First-principles data

| compound | symmetry | system | theory | remark | result |
|---|---|---|---|---|---|
| orthorhombic SrAl | Cmcm | neutral interstitial C atom (C$_{i}$), 32-atom host supercell, Al-rich regime | OFR2 | doubtful: it includes the strain energy of another functional's geometry | E$_{f}$ 0.8 eV |
| MoNiB2 | P21/m | (010) surface, 6.0 Å film | r2SCAN+rVV10 | - | γ$_{surf}$ 3.5 J m-2 |
| monoclinic Zn$_{3}$HgGe$_{2}$Te$_{8}$ | C2 | - | DFT-HSE06 | - | calculated E$_{gap}$ 0.7 eV |
| Si2C | I-4m2 | - | DFT-PBEsol | - | mean atomic volume 13 Å³ per atom |
| chalcopyrite MgSiAs2 | I-42d | Cu substituting for Si, 1 in 10 | PBEsol+DMFT | - | largest long-lived d-shell local moment in the paramagnetic state 0.013 μB; maximum short-time (τ = 0) d-shell moment 0.304 μB |
| orthorhombic Mg$_{6}$CdZnO$_{8}$ | Cmmm | neutral O vacancy (V$_{O}$) (next to 5 Mg and 1 Zn), 32-site supercell | DFT-PBEsol | - | calculated largest energy gap near the Fermi level 1.423 eV; calculated E$_{LUMO}$ − E$_{HOMO}$ 1.423 eV |
| orthorhombic YSc$_{5}$Ga$_{2}$O$_{2}$ | Amm2 | - | MACE-MPA-0 (machine-learned potential) | - | bulk modulus B 92 GPa |
| MgZnSe2 | Pmc21 | P substituting for Se (site 2 of 2), 1 in 16 | DFT-HSE06 | doubtful: it includes the strain energy of another functional's geometry | substitution energy 2.8 eV |
| monoclinic SrGa$_{4}$O$_{7}$ | C2/c | - | DD-r2SCANH | - | calculated largest energy gap near the Fermi level 5.848 eV; calculated E$_{LUMO}$ − E$_{HOMO}$ 5.848 eV |
| tetragonal TiTaIr$_{2}$ | P4/mmm | neutral Ti vacancy (V$_{Ti}$), 32-atom host supercell, chemical potentials taken from the elemental phases | DFT-PBEsol | - | E$_{f}$ 2.5 eV |
| monoclinic Sr$_{2}$ScAgTe$_{4}$ | P2/m | - | DFT-r2SCAN | - | bulk modulus B 44 GPa |
| tetragonal NdIrInAl$_{2}$Ga$_{2}$ | P-4m2 | - | DFT-PBEsol | - | magnetic moment per atom 0.5 μ_B/atom |
| tetragonal BaYBi | I4/mmm | - | PET-OMAD-S (machine-learned potential) | - | formation energy -0.8 eV/atom |
| tetragonal Ca$_{2}$MgCu$_{4}$Si$_{3}$ | P-4m2 | Si-site Bi (Bi$_{Si}$) (4-fold site), 1-in-12 replacement | DFT-HSE06 | - | D(E) averaged from about 0.4 eV below to about 0.4 eV above E$_{F}$ 0.319 states/eV per atom |
| monoclinic SbVS$_{4}$ | C2/m | two-dimensional structure, thickness 1 layer | r2SCAN+D3(BJ) | - | formation energy -0.6 eV/atom |
| (001)-oriented orthorhombic BaTeS$_{3}$ surface | Pnma | thickness t = 11.0 Å | r2SCAN+SOC | doubtful: it includes the strain energy of another functional's geometry | γ$_{surf}$ 0.3 J m-2 |
| orthorhombic Fe$_{3}$Co$_{2}$Ni$_{7}$ | Amm2 | neutral Co vacancy (V$_{Co}$), 24-site supercell | DFT-r2SCAN | - | D(E) averaged from about 0.4 eV below to about 0.4 eV above E$_{F}$ 0.605 states/eV per atom; spin polarization around the Fermi energy -51.25 %; net spin magnetization integrated over the cell 33.17 μB; max. atomic spin moment m$_{s}$ 3.184 μB |
| Pd4In3Al | R3 | neutral Al vacancy, 32-atom cell | HISS | - | D(E) averaged from about 0.4 eV below to about 0.4 eV above E$_{F}$ 0.305 states/eV per atom |
| monoclinic HfZrSi$_{4}$C$_{6}$ | Cm | - | MACE-MPA-0 (machine-learned potential) | - | θ$_{D}$ from the mean sound velocity 477.2 K |
| orthorhombic InAlS$_{2}$ | Pnma | In-site Pb (Pb$_{In}$), doped with 6.25% lead | r2SCAN+rVV10 | - | lattice parameter a 7.861 angstrom; b 3.683 angstrom; cell parameter along the c axis 13.04 angstrom; average of the 2 shortest interatomic distances from the doping site 2.820 angstrom; atomic volume change ΔΩ/Ω$_{0}$ -0.652 % |
| hexagonal CrSi$_{2}$ | - | Si-site Cd (Cd$_{Si}$), doped with 4.17% cadmium | DFT-PBEsol | - | net spin magnetization integrated over the cell 0.074 μB; max. atomic spin moment m$_{s}$ 0.025 μB |
| (100)-oriented tetragonal WCrB$_{2}$ surface | I4$_{1}$md | thickness t = 6.0 Å | DFT-HSE06 | - | calculated E$_{gap}$ 0.0 eV |
| triclinic AsNbO$_{4}$ | P-1 | neutral interstitial Cu atom (Cu$_{i}$), 36-site supercell | DD-r2SCANH | - | calculated largest energy gap near the Fermi level 2.647 eV; calculated E$_{LUMO}$ − E$_{HOMO}$ 0.569 eV; net spin magnetization integrated over the cell 1 μB; max. atomic spin moment m$_{s}$ 0.220 μB |
| Cd3ZnS3Te | P3m1 | (11-20) surface, 4.1 Å film | DFT-HSE06 | - | ionization potential (IP) 6.6 eV |
| tetragonal LiAlS$_{2}$ | I-42d | - | DFT-r2SCAN | - | mean atomic volume 20 Å³ per atom |
| monoclinic Na$_{2}$MoCl$_{4}$F$_{2}$ | C2/m | - | PBEsol+DMFT | - | largest long-lived d-shell local moment in the paramagnetic state 1.874 μB; maximum short-time (τ = 0) d-shell moment 2.222 μB |
| (010)-oriented monoclinic Ti$_{3}$VC$_{2}$N$_{2}$ surface | Cm | thickness t = 7.4 Å | WC | - | D(E) averaged from about 0.2 eV below to about 0.2 eV above E$_{F}$ 0.453 states/eV per atom |
| Hf2AsP | P63/mmc | (11-20) surface, 9.2 Å film | WC | - | work function Φ 4.0 eV |
| orthorhombic BaMgF$_{4}$ | Cmcm | Mg-site Cu (Cu$_{Mg}$), 1-in-4 replacement | DFT-r2SCAN | - | net spin magnetization integrated over the cell 1 μB; max. atomic spin moment m$_{s}$ 0.789 μB |
| (11-20)-oriented hexagonal CaCuAs surface | P-6m2 | thickness t = 4.1 Å | DFT-PBEsol | - | electron affinity (EA) 3.2 eV |
| lautite (CuAsS) | - | As-site P (P$_{As}$), 1-in-16 replacement | DFT-r2SCAN | - | substitution energy -0.1 eV |
| (010)-oriented monoclinic In$_{5}$As$_{2}$Sb$_{3}$ surface | Cm | thickness t = 9.0 Å | DFT (LDA) | doubtful: it includes the strain energy of another functional's geometry | γ$_{surf}$ 0.5 J m-2 |